Q: What does GGA-PBE give for orthorhombic intermetallic Sc2CoNiGa2 (Pmc21, no. 26)?
A: The bulk elastic modulus is 113 GPa.

Q: What does r²SCAN give for trigonal chromium aluminum silicide CrAlSi (P3212, no. 153) (without spin polarization)?
A: The bulk elastic modulus is 179 GPa.